First-principles data

Si2N2O (disilicon dinitride oxide) in Cmc21, no. 36, oxygen–silicon divacancy, charge 0, spin 1, about C1 symmetry, nucleus: N with 2 Si at 1.69 Å, with the most spin by r²SCAN on HSE06 geometries (remark: the ground state is unsure) → quadrupolar coupling constant CQ for nitrogen-14 4.98 MHz, atomic spin population (Voronoi partitioning) 0.753 electrons
beta-silicon nitride, Au substitutional on Si, charge 0, spin 1/2, about C1 symmetry, nucleus: N with 2 Si at 1.73 to 1.74 Å and 1 Au at 2.05 Å, 3.05 Å from the atom with the most spin by HSE06 hybrid DFT (remark: the ground state is unsure; the sign means little, as η is near 1) → quadrupolar coupling constant CQ for nitrogen-14 4.66 MHz, η 0.92
wurtzite GaN in P63mc, Si on Ga's site next to a vacancy of Ga, charge -1, spin 1/2, about C1 symmetry, nucleus: N with 4 Ga at 1.94 to 1.96 Å, 2.97 Å from the atom with the most spin by r²SCAN on HSE06 geometries → quadrupolar coupling constant CQ for nitrogen-14 -0.06 MHz, atomic spin population (Voronoi partitioning) 0.037 electrons